Simulation summary

We ran RPBE on Pd_6 cluster on TiN(111) with F at 100% of the next-layer N sites (lowest-energy isomer identified, without surface reaction) (remark: the same calculation in r2SCAN+rVV10 missed its lab check; rests on an intact structure that is metastable against reacting with the surface; this method wrongly makes the bulk metal magnetic; an idealized termination) and found that its formation energy per atom relative to the bulk metal is 1.45 eV.

We ran r²SCAN+rVV10 on the reaction O-H* + Si2H6 → O-SiH3* + SiH4 (first ligand exchange) on monoclinic HfO2(-111) hydroxylated to 2.3 terminal OH/nm² and 2.3 bridging OH/nm² (in-plane supercell area of 1.31 nm²) and found that its ZPVE correction to ΔE‡ referenced to the adsorbed reactants is 0.00 eV, its zero-point vibrational energy (ZPVE) correction to the transition state energy with respect to the isolated reactants is 0.06 eV, its ZPE(adsorbed pre-reaction complex) − ZPE(separated reactants) is 0.06 eV and its ZPE correction to the reaction energy from separated reactants to separated products is -0.03 eV.

When a Si atom (bonded to 2 H and 2 Cl) of intact adsorbed SiH2Cl2 on AlN(0001) surface with three F atoms per four surface Al atoms (1.00 nm⁻² coverage) is calculated with HSE06 ΔSCF on r²SCAN+rVV10 geometries (remark: not checked against measurements; the slab has an unscreened polarization field; at best metastable, as a reacted form is lower; a bond of the surface opens), the Si 2p3/2 binding energy minus that of Si coordinated by 2 H and 2 Cl in gas-phase SiH2Cl2 is 0.14 eV.

We ran r²SCAN+rVV10 on the etch step *Al + *OH + HCl(g) → *Al-Cl + H2O(g) (HCl turning OH into H2O) on hydroxylated α-Al2O3(1-102) slab with a terminal OH density of 4.1 nm⁻² and a bridging OH density of 4.1 nm⁻² (simulation cell of 1.22 nm²) and found that its length of the newly formed Al–Cl bond in the product is 2.24 Å.

We ran LAK on r²SCAN geometries on an In atom (bonded to 5 O and 1 H; to 5 O without the defect; 2.08 Å from the defect) at interstitial H (charge -1; as H on metal; nearest metals In at 1.8 Å, In at 2.1 Å, In at 2.8 Å, Ga at 3.1 Å and In at 3.2 Å) in amorphous In-Ga-Zn-O (In:Ga:Zn = 2:1:1) (remark: such values missed their lab check, which had only other elements; a learned potential made the glass; usually not the lowest form at this charge) and found that its ¹¹⁵In C_Q is -127 MHz.

When wurtzite MgO with 1 Zn for Mg in 16 formula units (stress-free) is calculated with DFT-LDA (remark: not checked against measurements; the wurtzite cell's phonons weren't tested), the polymorph energy relative to rock salt is 148.3 meV per formula unit.

When the gas-phase dissociation TiEt4 → TiEt3 + C2H5 is calculated with r²SCAN-D4//ωB97X-D3(BJ) (remark: not checked against measurements), the BDE(0 K) is 2.48 eV.

We ran r²SCAN+rVV10 on the reaction H(g) → H(surface) on initially bare rutile SnO2(110), after adsorbing 6.2 H per nm² (1.29 nm² cell) (remark: not checked against measurements; a rebuilt layer, which a real surface needn't reach; electrons probably enter the slab's conduction band, so it's sensitive to the cell and method; sensitive to the slab's thickness) and found that its mean energy change of the reaction on going from zero to this coverage is -3.01 eV.

We ran r2SCAN meta-GGA on an O atom (bonded to 2 Ga and 1 Zn; to 2 Ga and 2 Zn without the defect; 1.92 Å from the defect) at an O vacancy (charge +2; the missing O was bonded to 1 Ga and 3 Zn; nearest metals Ga at 2.0 Å, Zn at 2.1 Å, Zn at 2.7 Å, Zn at 2.8 Å and Ga at 3.4 Å) in amorphous In-Ga-Zn oxide (In:Ga:Zn = 1:3:6) (remark: not checked against measurements; a learned potential made the glass; without the cell's charged background, about 0.2 eV higher per unit of positive charge; with the core hole its sign may differ) and found that its initial-state contribution to the O 1s binding energy shift from the average over O atoms in the defect-free film is 0.35 eV and its O 1s BE shift (initial state only, same atom, defective minus pristine) is 0.40 eV.

We ran r2SCAN meta-GGA on an O atom (bonded to 1 Ga and 3 Zn; 3.55 Å from the defect) at an O vacancy holding one H (charge -1; as H on metal; the missing O was bonded to 1 Ga and 2 Zn; nearest metals Zn at 1.6 Å, Ga at 1.7 Å, Zn at 2.1 Å, Zn at 3.2 Å and Ga at 3.3 Å) in amorphous In-Ga-Zn-O (In:Ga:Zn = 1:1:2) (remark: such values missed their lab check; a learned potential made the glass; it may ionize in a larger cell; metals trap two of the electrons, and in HSE06 such forms are almost never as stable as charge +1) and found that its ¹⁷O C_Q is 1.90 MHz and its asymmetry parameter η of the electric field gradient tensor is 0.85.

When a bilayer of GaSe-type GaInSe2 (Se-Ga-In-Se from the bottom) on SnSe2 in AbC BccB stacking (sites lettered from the bottom, anions in capitals, strained to a common lattice) is calculated with DFT-LDA (remark: not checked against measurements), the computed bandgap energy is 0.4 eV.

We ran r²SCAN+rVV10//rev-vdW-DF2 on Mo(PF3)2_ads → Mo(PF3)_ads + PF3_ads on Mo2N(001) (β phase, Mo/N surface termination) (remark: this method puts whole depositions too far uphill) and found that its reaction energy at infinite separation of the adsorbed species is 0.55 eV.

We ran PBEsol with a finer k-mesh on r²SCAN+rVV10 geometries on a short-circuited WN(0001)/Hf0.5Zr0.5O2(001)/WN(0001) capacitor with a polar Pca2_1 film and N-terminated electrodes (thickness = 8 cation planes, ordered alloy configuration, misfit strain applied to the NiAs-type WN electrodes, abrupt interfaces and a single domain assumed, polarization w.r.t. nonpolar cubic fluorite) (remark: the same calculation in r2SCAN+rVV10 missed its lab check; the electrode is strained by up to 7.2%; the relaxation didn't fully converge; an electrode reconstructed; includes any change in the interface's bonding) and found that its change in the interfacial barrier E_C − E_F on ferroelectric switching (P away from minus toward the electrode) is -1.78 eV.

We ran r²SCAN with half a core hole on an O atom (of a hydroxyl; neighbours Ga at 1.89 Å (which has 4 O), In at 2.33 Å (6 O), In at 2.35 Å (6 O); H at 1.003 Å; 1.0 Å from the defect) at interstitial H (charge +1; as a hydroxyl; nearest metals Ga at 2.3 Å, In at 2.4 Å, Ga at 2.6 Å, In at 3.0 Å and In at 3.4 Å) in non-crystalline In-Ga oxide of metal composition In:Ga = 2:1 (spectrum broadened by 1 eV, photon energies calibrated using the experimental ZnO peak) (remark: such values missed their lab check; a learned potential made the glass) and found that its O K-edge onset energy (σ = 0.25 Mb) is 533.81 eV, its centroid energy of the O K-edge absorption spectrum between 528 and 548 eV is 540.40 eV, its energy of the 1st of 3 peaks in the oxygen K-edge X-ray absorption spectrum is 535.5 eV, its photon energy of O K-edge absorption peak 2 of 3 is 537.7 eV and its O K-edge XANES peak position (peak 3 of 3) is 541.8 eV.

We ran r²SCAN-D4/SMD//B3LYP-D4 on the Si(GeH3)3-GeH3 + H2SO5 reaction in water (Si–Ge bond oxidation, cluster model of SiGe) (microsolvated by 3 additional waters, 1 M etchant with its components preassociated, oxidation in a single step) (remark: this method missed its lab check; ωB97M-V's barriers for Ge and SiGe are far above those from measured etch rates) and found that its Gibbs energy of activation at 25 °C taken as the largest increase from the reactants or any preceding minimum is 85.8 kJ/mol and its log₁₀(k_TST/s⁻¹) per bond (25 °C, [preassociated etchant] = 1 M) is -2.2.

We ran LAK ΔSCF on r²SCAN geometries on a Mo atom (bonded to 1 O at 2.13 Å, 1 B at 2.17 Å and 8 Mo at 2.46 to 3.01 Å; bonded to the added B; 0.3 Å into the electrode from the electrode's outer plane) at interstitial B (1.2 Å outside the electrode's outer plane) in a stack of Mo(110)/amorphous Al2O3/Mo(110) with an excess of 6.2 O atoms nm⁻² (remark: atoms' shifts narrowly missed their lab check; one small model of the interface; the stack has a lower, rebuilt form; includes a wider rearrangement of the stack; atoms move off their sites) and found that its ΔE_B(Mo 3d) relative to the same atom in the defect-free system is -0.53 eV.

When K in an interstitial position (K(i)) in ordered In0.5Al0.5P [P-4m2] is calculated with r2SCAN meta-GGA (remark: this charge state isn't settled), the nearest-neighbour K–P distance, charge state -1 is 2.82 Å.

We ran DD-r²SCAN on Fe on Ti's site in rutile TiO2 [P42/mnm] (net spin 4 μB at charge 0 and 5 μB at charge -1) (remark: depends on the cell's size; the host also self-traps holes; from an extrapolated curve; such barriers missed their lab check, and real ones can be far lower) and found that its classical activation energy for hole capture at charge -1, from the CC diagram is 0.03 eV and its Marcus hole-capture barrier, q = -1 is 0.04 eV.

When the band of the bend of OH bonded to three La (mixed with the antisymmetric La-O stretch of OH bonded to three La; the 5th highest in wavenumber of 6 such; 6 modes per cell) on hydroxylated h-La2O3(0001) (10.0 OH nm⁻²) (in-plane cell area of 1.2 nm²) is calculated with rev-vdW-DF2 (remark: not checked against measurements; one of several forms of this termination), the infrared band strength per cell for out-of-plane polarisation is 17 km/mol.

When the band of the bend of OH bonded to Si (mixed with the Si-O stretch of OH bonded to Si; one mode per cell) at the reacting site before the step O-HfCl3* + H2Se → O-HfCl2(SeH)* + HCl (earlier: HfCl4 binds at O-H and loses Cl as HCl) on α-cristobalite SiO2(101) with 4.9 single silanols per nm² (1.6 nm² cell) is calculated with rev-vdW-DF2 (remark: not checked against measurements), the infrared band strength per cell for out-of-plane polarisation is 53 km/mol.

When Mg on Ga's site next to Zn on Ga's site in β-Ga2O3 [C2/m] (charge 0, spin 1, on the Ga site with 4 O at a mean 1.84 Å and the Ga site with 6 O at a mean 2.00 Å, about C1 symmetry, nucleus: O with 2 Ga at 1.90 to 2.06 Å and 1 Zn at 2.01 Å, 3.15 Å from the atom with the most spin) is calculated with PBEsol on HSE06 geometries (remark: the ground state is unsure), the isotropic ¹⁷O hyperfine constant A_iso is -16.7 MHz, the ¹⁷O anisotropic hfi parameter (A∥ − a)/2 is -41.1 MHz, the C_Q(¹⁷O) is -5.27 MHz and the Voronoi spin population of the atom is 0.534 electrons.

When C in an interstitial position (C(i)) in rhombohedral FOY [R-3m] is calculated with r2SCAN meta-GGA (remark: the spin is unsure; a lower state may be missing), the number of unpaired electrons per defect of charge -4 is 0.0.

When the reaction Ru(acac)3(g) → Ru(s) + 9/2 C2H4(g) + 6 CO(g) + 3/2 H2(g) (acac: acetylacetonate) is calculated with r²SCAN+rVV10//rev-vdW-DF2 (remark: this method missed its lab check, putting depositions too far uphill), the electronic energy change of the reaction, ΔE is 11.28 eV, the Gibbs free energy of reaction at 200 °C and 1 bar partial pressure of each gas is 2.01 eV, the Gibbs free energy of reaction at 300 °C and 1 bar partial pressure of each gas is 0.31 eV and the Gibbs free energy of reaction at 400 °C and 1 bar partial pressure of each gas is -1.37 eV.

When Ta diffusion by exchange with a vacancy in CMo [P-6m2] (substitutional on the Mo site, paired with V_Mo) is calculated with PBEsol on r²SCAN geometries (remark: not checked against measurements), the solute–vacancy binding energy (positive = attractive) is 0.22 eV.